First-principles data

* 2H-aluminum nitride, Ge substitutional on Al next to a Si substitutional on Al, charge -1, spin 1/2, about Cs symmetry, nucleus: N with 1 Si at 1.68 Å and 2 Al at 1.84 Å, 2.62 Å from the atom with the most spin: r²SCAN on HSE06 geometries (remark: this charge is never the stable one) quadrupole coupling eQVzz/h of ¹⁴N 0.97 MHz, net spin on the atom (in its Voronoi cell) 0.084 electrons
* monoclinic HfO2(001) after amination, bearing bridging NH2 at 3.8 nm⁻² and bridging OH at 3.8 nm⁻², band of the bend of OH bonded to two Hf (the 2nd highest in wavenumber of 3 such; one mode per cell) at the reacting site after the step N-H* + MoO2Cl2 → N-MoO2Cl* + HCl, 1.1 nm² surface cell: rev-vdW-DF2 (remark: not checked against measurements; the product may have lower forms) infrared intensity (per cell, field normal to the surface) 0.1 km/mol
* H-terminated Si(110) (one H per surface Si atom), etch step (*Si)(*SiH)SiI2 → the surface without it + SiI2(g) (SiI2 leaving; once the site has reacted with 1 HI), cell area 1.25 nm²: transition-state theory on HSE06-D3(BJ)//r²SCAN+rVV10 (remark: r2SCAN+rVV10 missed its lab check on barriers) log10 of the rate constant of crossing the barrier in s⁻¹ (25 °C) -10.7, log10 of the rate constant of crossing the barrier in s⁻¹ (250 °C) -0.1, log10 of the rate constant of crossing the barrier in s⁻¹ (600 °C) 5.5
* monoclinic (P21/c) HfO2 with S on 1.56% of the anion sites, stress-free, Hf32O63S cell: r²SCAN+rVV10 mean Bader charge of Hf 2.72 e, mean Bader charge of O -1.36 e, mean Bader charge of S -1.16 e